Computed values

the reaction N2* → 2 N* on Al-terminated Ni2Al3(10-11) was studied in r2SCAN+rVV10//rev-vdW-DF2 (remark: the same calculation in rev-vdW-DF2 missed its lab check), where its reaction barrier measured from the adsorbed reactant equals 1.14 eV and its apparent activation energy relative to the gas-phase reactant equals -0.21 eV.
Within RPBE//rev-vdW-DF2, NH<sub>3</sub>* → NH<sub>2</sub>* + H* on Mo(321) precovered with 3.6 N(CH<sub>3</sub>)<sub>2</sub>/nm² (surface cell area 1.11 nm²) is found to have a reaction barrier measured from the adsorbed reactant of 0.73 eV, an E<sub>a</sub>,rev (from separately adsorbed products) of 1.88 eV and a transition-state energy relative to that on the clean surface, both referenced to the gas phase of 0.76 eV.
IrCl(CO)<sub>3</sub>* dissociation to Ir(CO)<sub>3</sub>* + Cl* on Si/Ir(111) with 7.8 Si atoms/nm² (surface cell area 1.03 nm²) was studied in RPBE//rev-vdW-DF2 (remark: a bond is so stretched that an adsorbate may be little more than its pieces; it may split as it lands; the surface itself rearranges), where its reaction barrier measured from the adsorbed reactant equals 0.00 eV.
Within r2SCAN+rVV10//rev-vdW-DF2, the reaction SiCl4* → SiCl3* + Cl* on Si-terminated MnP-type RhSi(011) (axes b < a < c) precovered with 3.8 PF3 per nm² (surface cell area 1.58 nm²) (remark: the same calculation in rev-vdW-DF2 missed its lab check on clean surfaces' barriers) is found to have a reaction barrier measured from the adsorbed reactant of 1.38 eV, an apparent activation energy relative to the gas-phase reactant of 0.88 eV and a transition-state energy relative to that on the clean surface, both referenced to the gas phase of 0.37 eV.
Within r2SCAN+rVV10//rev-vdW-DF2, Hf(NH<sub>3</sub>)I<sub>3</sub>* dissociation to Hf(NH<sub>3</sub>)I<sub>2</sub>* + I* on the HfN(100) surface exposing both Hf and N (remark: the same calculation in rev-vdW-DF2 missed its lab check) is found to have a reaction barrier measured from the adsorbed reactant of 0.19 eV.
H<sub>2</sub>O* → OH* + H* on Ru(0001) precovered with 2.9 PF<sub>3</sub>/nm² (surface cell area 1.02 nm²) was studied in r2SCAN+rVV10//rev-vdW-DF2 (remark: the same calculation in rev-vdW-DF2 missed its lab check on clean surfaces' barriers), where its reaction barrier measured from the adsorbed reactant equals 0.94 eV, its E<sub>a</sub>,rev (from separately adsorbed products) equals 1.40 eV and its transition-state energy relative to that on the clean surface, both referenced to the gas phase equals -0.04 eV.
dissociation of adsorbed SiH<sub>2</sub>I<sub>2</sub> into SiHI<sub>2</sub>* and H* on Ni-terminated δ-Ni<sub>2</sub>Si(100) (lattice parameters b < a < c) bearing 13.4 Si atoms per nm² (surface cell area 1.05 nm²) was studied in rev-vdW-DF2 (remark: this method missed its lab check on clean surfaces' barriers; the surface itself rearranges), where its reaction barrier measured from the adsorbed reactant equals 0.40 eV, its E<sub>a</sub>,rev (from separately adsorbed products) equals 1.84 eV and its apparent activation energy relative to the gas-phase reactant equals -0.23 eV.
Ni(iPr-amd)2(ads) → Ni(CH<sub>3</sub>CH(CH<sub>3</sub>)NC(CH<sub>3</sub>)NC(CH<sub>3</sub>)CH<sub>3</sub>)(iPr-amd)(ads) + H(ads) on CH<sub>3</sub>CH(CH<sub>2</sub>)CH<sub>3</sub>-precovered (1.8 per nm²) Al/Ni-terminated NiAl(110) (1.64 nm² cell, iPr-amd: N,N'-diisopropylacetamidinate) was studied in optB88-vdW//rev-vdW-DF2 (remark: the same calculation in rev-vdW-DF2 missed its lab check on clean surfaces' barriers), where its reaction barrier measured from the adsorbed reactant equals 1.26 eV.
the reaction CHCHNH2* → CHCHNH* + H* on Ni/Si-terminated NiSi(010) (axes b < a < c) was studied in r2SCAN+rVV10//rev-vdW-DF2 (remark: the same calculation in rev-vdW-DF2 missed its lab check), where its reaction barrier measured from the adsorbed reactant equals 0.70 eV.
the reaction CH3CH2I* → C2H5* + I* on Rh(111) precovered with 6.0 Cl per nm² (1.01 nm² cell) was studied in optB88-vdW//rev-vdW-DF2 (remark: the same calculation in rev-vdW-DF2 missed its lab check on clean surfaces' barriers), where its reaction barrier measured from the adsorbed reactant equals 0.89 eV, its E<sub>a</sub>,rev (from separately adsorbed products) equals 1.63 eV and its transition-state energy relative to that on the clean surface, both referenced to the gas phase equals 0.69 eV.
loss of one Cl atom from adsorbed MoOCl<sub>3</sub> to the surface, forming MoOCl<sub>2</sub>* and Cl*, on Si-terminated Mo<sub>5</sub>Si<sub>3</sub>(110) was studied in rev-vdW-DF2 (remark: this method missed its lab check; a bond is so stretched that an adsorbate may be little more than its pieces; the barrier may be too low, as DFT didn't follow the whole path), where its reaction barrier measured from the adsorbed reactant equals 0.18 eV.
Within RPBE//rev-vdW-DF2, the reaction Al(CH3CH(CH2)CH3)I* → Al(CH3CH(CH2)CH3)* + I* on Al/Cu-terminated η2-CuAl(001) (axes b < c < a) is found to have a reaction barrier measured from the adsorbed reactant of 0.21 eV.
the reaction cyclo[CH(SiI)CHCHCHCH]* → (Cp)* + SiI* on Si-terminated ZrSi2(021) (axes c < a < b) was studied in RPBE//rev-vdW-DF2, where its reaction barrier measured from the adsorbed reactant equals 0.24 eV.
the elementary step *SiH<sub>4</sub> → *SiH<sub>3</sub> + *H on the Si/Ti-terminated (131) facet of TiSi<sub>2</sub> (C54 structure, a < b < c) was studied in optB88-vdW//rev-vdW-DF2 (remark: the same calculation in rev-vdW-DF2 missed its lab check), where its reaction barrier measured from the adsorbed reactant equals 0.09 eV and its apparent activation energy relative to the gas-phase reactant equals -0.92 eV.
the reaction Co(tmeda)Cl2* → CoCl2* + tmeda* on Si-terminated CoSi2(111) precovered with 8.1 H per nm² (1.49 nm² cell, tmeda: tetramethylethylenediamine) was studied in RPBE//rev-vdW-DF2 (remark: an adsorbed state may be short-lived; it may split as it lands; the layer has a lower arrangement that the search missed), where its reaction barrier measured from the adsorbed reactant equals 0.51 eV.
Within RPBE//rev-vdW-DF2, decomposition of adsorbed cyclic CCH<sub>2</sub>CHCHCHCHCH<sub>2</sub>CH into adsorbed cyclic CCCH<sub>2</sub>CHCHCHCHCH<sub>2</sub> plus adsorbed H on θ-CuAl<sub>2</sub>(101) with Al/Cu termination (remark: the surface itself rearranges) is found to have a reaction barrier measured from the adsorbed reactant of 1.17 eV.
the reaction HBr* → Br* + H* on Al-terminated Al<sub>3</sub>Ti(110) precovered with 8.6 Br per nm² (surface cell area 1.4 nm²) was studied in RPBE//rev-vdW-DF2 (remark: the surface itself rearranges; the layer rearranges into a lower form than its reference; the layer has a lower arrangement that the search missed; counts from the reactant's rearranged layer; may include a further rebuilding of the surface), where its reaction barrier measured from the adsorbed reactant equals 1.52 eV.
SiClI(ads) → SiI(ads) + Cl(ads) on tetragonal MoSi<sub>2</sub>(110) (Mo/Si termination) was studied in optB88-vdW//rev-vdW-DF2 (remark: the same calculation in rev-vdW-DF2 missed its lab check), where its reaction barrier measured from the adsorbed reactant equals 0.43 eV.
the reaction H<sub>2</sub>* → 2 H* on Al/Sc-terminated Al<sub>3</sub>Sc(111) precovered with 8.6 CH<sub>3</sub> per nm² (surface cell area 1.16 nm²) was studied in optB88-vdW//rev-vdW-DF2 (remark: the same calculation in rev-vdW-DF2 missed its lab check on clean surfaces' barriers), where its reaction barrier measured from the adsorbed reactant equals 0.64 eV, its E<sub>a</sub>,rev (from separately adsorbed products) equals 1.29 eV and its apparent activation energy relative to the gas-phase reactant equals 0.55 eV.
AlH(CH<sub>3</sub>)Cl* dissociation to Al(CH<sub>3</sub>)Cl* + H* on the RuAl(110) surface exposing both Al and Ru was studied in optB88-vdW//rev-vdW-DF2 (remark: the same calculation in rev-vdW-DF2 missed its lab check), where its reaction barrier measured from the adsorbed reactant equals 0.06 eV and its apparent activation energy relative to the gas-phase reactant equals -2.77 eV.
the reaction Ti(CH2)Cl3* → TiCl3* + CH2* on Si/Ti-terminated Ti5Si3(0001) was studied in optB88-vdW//rev-vdW-DF2 (remark: the same calculation in rev-vdW-DF2 missed its lab check; the program warned about an electronic state), where its reaction barrier measured from the adsorbed reactant equals 0.11 eV.
the reaction Ni(CH2CHCH2)(Cp)* → Ni(CH2CHCH)(Cp)* + H* on Si-terminated NiSi2(111) precovered with 2.6 N(CH3)2 per nm² (surface cell area 1.15 nm²) was studied in RPBE//rev-vdW-DF2 (remark: the reactant is unbound in this method, so this means little), where its reaction barrier measured from the adsorbed reactant equals 1.40 eV.
Within rev-vdW-DF2, the reaction SiHCl3* → SiCl3* + H* on Si-terminated IrSi(011) (axes b < a < c) precovered with 2.5 CH2CHCH2 per nm² (surface cell area 1.57 nm²) (remark: this method missed its lab check on clean surfaces' barriers; the saddle has no imaginary mode on a rigid slab) is found to have a reaction barrier measured from the adsorbed reactant of 0.81 eV, an apparent activation energy relative to the gas-phase reactant of 0.42 eV and a transition-state energy relative to that on the clean surface, both referenced to the gas phase of 0.85 eV.
the dissociation of adsorbed CH<sub>3</sub>N(CH<sub>2</sub>)CH<sub>2</sub> into adsorbed CH<sub>3</sub>N(CH)CH<sub>2</sub> and H on Pt(111) was studied in optB88-vdW//rev-vdW-DF2 (remark: the same calculation in rev-vdW-DF2 missed its lab check), where its reaction barrier measured from the adsorbed reactant equals 0.87 eV.
the dissociation of adsorbed Al(CH<sub>3</sub>)Cl into adsorbed Al(CH<sub>3</sub>) and Cl on Ni(111) was studied in r2SCAN+rVV10//rev-vdW-DF2 (remark: the same calculation in rev-vdW-DF2 missed its lab check; the saddle is mainly another motion than the bond's breaking), where its reaction barrier measured from the adsorbed reactant equals 0.05 eV.